Calculated properties

Cr8O21 (P-1) was studied in r²SCAN+U and HSE06 (remark: has imaginary modes), where its electronic permittivity equals 3.96, its refractive index equals 1.99, its birefringence equals 0.178, its reflectance below the gap equals 0.110, its electronic polarisability equals 48.1 Å³ per formula unit and its highest polar longitudinal frequency equals 1097 cm-1. Within r²SCAN, AlInMgO4 (P4122) is found to have an electronic permittivity of 3.52, an ionic permittivity of 6.03, a refractive index of 1.88, a birefringence of 0.002, a reflectance below the gap of 0.093 and an electronic polarisability of 8.25 Å³ per formula unit.